First-principles data

We ran r2SCAN+rVV10 on a free-standing (101) film of 16 cation layers cut from polar orthorhombic (Pca21) ZrO2 (polar axis c, bare, faces named by its polarization as cut) (remark: this method missed its lab check; the film left that phase as it relaxed, and what it became depends on the search) and found that its interlayer relaxation between cation layers 7 and 8 relative to the bulk (numbered from the positive polar surface) is -0.8 %, its interlayer relaxation between cation layers 8 and 9 relative to the bulk (numbered from the positive polar surface) is -0.8 %, its interlayer relaxation between cation layers 9 and 10 relative to the bulk (numbered from the positive polar surface) is -0.8 %, its interlayer relaxation between cation layers 10 and 11 relative to the bulk (numbered from the positive polar surface) is -0.8 %, its interlayer relaxation between cation layers 11 and 12 relative to the bulk (numbered from the positive polar surface) is -1.2 % and its interlayer relaxation between cation layers 12 and 13 relative to the bulk (numbered from the positive polar surface) is 0.4 %.

When a free-standing (111) slab of polar orthorhombic (Pca21) HfO₂ with 8 cation layers (polar axis: c, in-plane lattice: relaxed, reference area: as cut, adsorbates: none) is calculated with r2SCAN+rVV10 (remark: this method missed its lab check), the interlayer relaxation between cation layers 7 and 8 relative to the bulk (numbered from the positive polar surface) is 0.8 %.

When a free-standing (011) film of 8 cation layers cut from polar orthorhombic (Pca21) Hf0.5Zr0.5O2 (polar axis c, Hf and Zr in alternate planes, with 1 H2O taken up on each face and 1 × (H⁺ taken off on the positive face and H⁺ added on the negative face) per 37 Å² cell) is calculated with r2SCAN+rVV10 (remark: not checked against measurements), the interlayer relaxation between cation layers 7 and 8 relative to the bulk (numbered from the positive polar surface) is -7.4 %.